DFT results

Calculations on a two-dimensional crystal of InSb3Te6 (space group Pm, No. 6) (1L nanosheet) with PBE+D3(BJ) (remark: doubtful) yield an electron affinity of 4.60 eV.
With HSE06@PBE, we obtain for the (11-20) face of ordered Mg0.5Zn0.5Se (space group R3m, No. 160) (film thickness 4.1 Å) an electron affinity of 3.16 eV.
With optB88-vdW, we obtain for a (001) slab of GeO2 (approximately 9 Å thick, with S on the outermost O sites) an electron affinity of 5.59 eV.
Calculations on the (100) face of tetragonal rutile SnO2 (film thickness 12.1 Å) with PBEsol yield an electron affinity of 6.72 eV. Experimentally, SnO2 (P42/mnm) has an electron affinity of 4.8 eV.
Calculations on the (001) face of clinopyroxene MgGeO3 (film thickness 7.7 Å) with HSE06@PBE yield an electron affinity of 4.28 eV.
With LAK, we obtain for the (110) surface of zinc-blende CdTe (space group F-43m) (9.3 Å film) an electron affinity of 3.69 eV. When CdTe (zinc blende, F-43m) is measured, the electron affinity is 4.3 eV.
Calculations on the (100) face of Al2B3N5 (space group C2, No. 5) (film thickness 9.4 Å) with PBE yield an electron affinity of 2.14 eV.
With r2SCAN, we obtain for a two-dimensional crystal of CdI2-type HfSe2 (2 layers thick) an electron affinity of 5.03 eV.